When Ba3ScRhO6 (space group R-3c) (at 600 K) is calculated with r2SCAN, the median phonon group velocity (heat-carrying modes, κ$_{max}$ direction) is 2.3 km s⁻¹ and the κ-weighted median phonon lifetime for transport along the most conductive direction is 2.8 ps.
When electrons in the conduction band of P$_2$TeSe$_6$ (space group No. 146) is calculated with HSE06 + SOC, the thermopower S with 1e+18 carriers/cm³ at 300 K is -594 μV/K, the thermopower S with 1e+19 carriers/cm³ at 300 K is -397 μV/K, the thermopower S with 1e+20 carriers/cm³ at 300 K is -209 μV/K and the thermopower S with 1e+21 carriers/cm³ at 300 K is -58 μV/K.
When ordered ZnTe$_{0.5}$S$_{0.5}$ (space group No. 115) is calculated with r2SCAN, the maximum phonon wavenumber is 298 1/cm, the highest LO phonon frequency at Γ is 295 1/cm, the average phonon frequency is 163 1/cm, the Debye temperature Θ$_D$ based on the mean phonon frequency ⟨ω⟩ is 312 K, the max. phononic bandgap width is 36 1/cm and the phonon zero-point energy E$_{ZP}$ is 30.3 meV/atom.
When KH$_3$Cl$_4$ (space group No. 167) is calculated with r2SCAN, the vibrational free energy F$_{vib}$ at T = 50 K is 87 meV/atom, the vibrational free energy F$_{vib}$ at T = 100 K is 81 meV/atom, the vibrational free energy F$_{vib}$ at T = 200 K is 61 meV/atom, the vibrational free energy F$_{vib}$ at T = 298 K is 32 meV/atom, the vibrational free energy F$_{vib}$ at T = 600 K is -92 meV/atom and the vibrational free energy F$_{vib}$ at T = 1000 K is -307 meV/atom.
When tantalum dioxide (TaO$_2$) (space group No. 88) is calculated with HSE06 + SOC, the number density of carriers of each sign without doping at 600 K is 9.7e+15 cm^-3 and the number density of carriers of each sign without doping at 900 K is 5.8e+17 cm^-3.
When the Se 3d level in Zr$_9$Se$_2$ (space group No. 141) (reference: 2H-NbSe2, in space group 194) is calculated with r2SCAN, the core-level binding energy referenced to the Fermi level is 55.17 eV, the core-level binding energy shift is 2.07 eV, the initial-state contribution to the binding energy shift is 1.82 eV and the final-state screening contribution to the chemical shift is 0.25 eV.
We ran r2SCAN on Nb$_2$CuC (space group No. 194) and found that its heat of formation is -0.24 eV/atom.
When holes in Y2HfO5 (space group Cmcm) is calculated with r2SCAN + SOC, the thermopower S with 1e+18 carriers/cm³ at 300 K is 656 μV/K, the thermopower S with 1e+19 carriers/cm³ at 300 K is 458 μV/K, the thermopower S with 1e+20 carriers/cm³ at 300 K is 265 μV/K and the thermopower S with 1e+21 carriers/cm³ at 300 K is 107 μV/K.
We ran HSE06 + SOC on hole transport in Ba$_3$SrY$_2$Sb$_2$O$_{12}$ (space group No. 146) and found that its thermopower S with 1e+18 carriers/cm³ at 300 K is 752 μV/K, its thermopower S with 1e+19 carriers/cm³ at 300 K is 554 μV/K, its thermopower S with 1e+20 carriers/cm³ at 300 K is 355 μV/K and its thermopower S with 1e+21 carriers/cm³ at 300 K is 154 μV/K.
We ran r2SCAN on the Y 3d level in Y$_3$SbO$_7$ (space group No. 63) (reference: yttrium, in space group 194) and found that its E$_B$ measured from E$_{VBM}$ is 155.26 eV, its core-level binding energy shift is -0.54 eV, its initial-state contribution to the binding energy shift is -2.97 eV and its final-state screening contribution to the chemical shift is 2.43 eV.
We ran r2SCAN + SOC on hole transport in MgZn$_2$N$_2$ (space group No. 164) (remark: The undoped crystal's own electrons and holes change the coefficient by 10 μV/K or more up to 10¹⁸ per cm³ at 600 K and up to 10¹⁹ at 900 K, and the second set's often at heavier doping and lower temperature too. Those values, of which some even have their sign reversed, hang on the gap, and on giving electrons and holes the same relaxation time. r2SCAN usually makes a gap too narrow. HSE06 gives these bands a gap of 1.45 eV) and found that its maximum PF/τ at 300 K is 11 ×10¹⁰ W/(m K² s), its maximum PF/τ at 600 K is 28 ×10¹⁰ W/(m K² s) and its maximum PF/τ at 900 K is 54 ×10¹⁰ W/(m K² s).
We ran r2SCAN on CrAsTe (space group No. 198) (300 K) and found that its median mean free path of heat-carrying phonons is 140 nm, its median speed of heat-carrying phonons is 2.4 km s⁻¹ and its median relaxation time τ of the heat carriers is 57 ps.
We ran r2SCAN and r2SCAN+rVV10 on Y$_4$MgSe$_7$ (space group No. 8) and found that its ε$_∞$ is 7.23, its optical refractive index is 2.69, its optical birefringence is 0.100, its electronic zero-frequency reflectivity R(0) is 0.210, its electronic polarisability is 48.1 Å³ per formula unit and its highest polar LO phonon frequency is 275 1/cm.
We ran r2SCAN+rVV10 on MnInAlTe4 (space group I-4) and found that its root-mean-square displacement of Mn along one axis at 0 K is 0.052 Å, its root-mean-square displacement of In along one axis at 0 K is 0.043 Å, its root-mean-square displacement of Al along one axis at 0 K is 0.056 Å and its root-mean-square displacement of Te along one axis at 0 K is 0.043 Å.
We ran HSE06 + SOC on hole transport in Ba$_2$LaTaO$_6$ (space group No. 148) and found that its thermopower S with 1e+18 carriers/cm³ at 300 K is 779 μV/K, its thermopower S with 1e+19 carriers/cm³ at 300 K is 581 μV/K, its thermopower S with 1e+20 carriers/cm³ at 300 K is 383 μV/K and its thermopower S with 1e+21 carriers/cm³ at 300 K is 188 μV/K.
We ran r2SCAN+rVV10 on CsEr$_6$CI$_{12}$ (space group No. 148) and found that its root-mean-square displacement of Cs along one axis at 298 K is 0.199 Å, its root-mean-square displacement of Er along one axis at 298 K is 0.103 Å, its root-mean-square displacement of C along one axis at 298 K is 0.139 Å and its root-mean-square displacement of I along one axis at 298 K is 0.129 Å.
We ran r2SCAN on BaPtSi3 (space group I4mm) and found that its ρ (I ∥ a) at 300 K is 22 micro-ohm cm and its ρ (I ∥ c) at 300 K is 39 micro-ohm cm.
We ran r2SCAN on Ba2GeN2 (space group Cmce) (remark: may be too low, without LO-TO splitting) and found that its maximum phonon wavenumber is 640 1/cm.
We ran r2SCAN on CaSiTeO$_6$ (space group No. 149) and found that its vibrational free energy F$_{vib}$ at T = 50 K is 83 meV/atom, its vibrational free energy F$_{vib}$ at T = 100 K is 83 meV/atom, its vibrational free energy F$_{vib}$ at T = 200 K is 77 meV/atom, its vibrational free energy F$_{vib}$ at T = 298 K is 65 meV/atom, its vibrational free energy F$_{vib}$ at T = 600 K is -4 meV/atom and its vibrational free energy F$_{vib}$ at T = 1000 K is -149 meV/atom.
We ran r2SCAN+U and HSE06 on GaCrTeO$_6$ (space group No. 102) and found that its static relative permittivity is 10.9.
We ran r2SCAN on Y$_5$Al$_3$C$_4$ (space group No. 127) and found that its root-mean-square displacement of yttrium along the c axis at 298 K is 0.065 Å, its Y RMS displacement ⊥ c at 298 K is 0.069 Å, its root-mean-square displacement of aluminum along the c axis at 298 K is 0.078 Å, its Al RMS displacement ⊥ c at 298 K is 0.082 Å, its root-mean-square displacement of carbon along the c axis at 298 K is 0.069 Å and its C RMS displacement ⊥ c at 298 K is 0.078 Å.
We ran r2SCAN on the Co 2p level in L12-ordered CoPt$_3$ (reference: CoTe2, in space group 164) and found that its core-level binding energy referenced to the Fermi level is 778.65 eV, its core-level binding energy shift is 0.59 eV, its initial-state contribution to the binding energy shift is 1.08 eV and its final-state screening contribution to the chemical shift is -0.48 eV.
We ran r2SCAN + SOC on hole transport in Ti$_2$TlC MAX phase (remark: The undoped crystal's own electrons and holes change the coefficient by 10 μV/K or more up to 10²¹ per cm³ at 300 K, up to 10²¹ at 600 K and up to 10²¹ at 900 K, and the second set's often at heavier doping and lower temperature too. Those values hang on the overlap, and on giving electrons and holes the same relaxation time. r2SCAN can close a real gap. HSE06 gives these bands no gap) and found that its thermopower S with 1e+18 carriers/cm³ at 900 K is 29 μV/K, its thermopower S with 1e+19 carriers/cm³ at 900 K is 29 μV/K, its thermopower S with 1e+20 carriers/cm³ at 900 K is 29 μV/K and its thermopower S with 1e+21 carriers/cm³ at 900 K is 29 μV/K.
When Ba₂Cu₃O₆Tm (space group P4/mmm, #123) is calculated with r2SCAN (remark: may be too low, without LO-TO splitting), the maximum phonon wavenumber is 645 1/cm.